Formula; Space group; Method; Result
LaZn₃Sb₃; P6₃/mmc; r2SCAN+rVV10; "me* (DOS) 1.5 m₀; effective density of states in the conduction band at 300 K 4.6e+19 cm⁻³; energy separation between the two lowest conduction bands 0.00 eV; mh* 0.37 m₀; hole DOS effective mass 0.60 m₀; effective valence band density of states (300 K) 1.2e+19 cm⁻³"
Cs₂CaCe₂Se₆; C2/m; r2SCAN+rVV10 shifted to the HSE06 gap; "n(589 nm, E ⊥ ab) 2.41; index of refraction for b-polarized light (589 nm) 2.99; na(589 nm) 3.01"
divanadium trioxide; C2/c; r2SCAN+U; shortest V–O distance 1.94 Å
ZnV₂O₂F₈; P1̄; r2SCAN+rVV10 shifted to the HSE06 gap; "589 nm refractive index along an indicatrix axis inclined at 32° to b 1.63; RI at 589 nm (vibration direction 17° from a) 1.64; refractive index (589 nm, nearly ⊥ ab plane) 1.82"
Y₂PdZn; P4/mmm; r²SCAN; "CIELAB lightness 71; CIE 1976 a* coordinate 2; colour coordinate b* 8; CIELAB chroma C* 8"
YTaON2; P1; r²SCAN; "Y 4d orbital occupancy per atom 1.3; mean energy of the filled yttrium 4d states measured from the valence band edge -2.83 eV; Ta 5d orbital occupancy per atom 2.6; mean energy of the filled tantalum 5d states measured from the valence band edge -3.49 eV; O 2p orbital occupancy per atom 5.0; mean energy of the filled oxygen 2p states measured from the valence band edge -3.39 eV"
BaCu₂Al₉; I4₁/amd; r²SCAN; D(EF) 0.35 per eV per atom
SrRhGa₄; Pmma; r²SCAN; "stiffness coefficient c11 118 GPa; stiffness coefficient c12 64.5 GPa; stiffness coefficient c13 36.9 GPa; stiffness coefficient c22 123 GPa; stiffness coefficient c23 43.4 GPa; stiffness coefficient c33 91.1 GPa"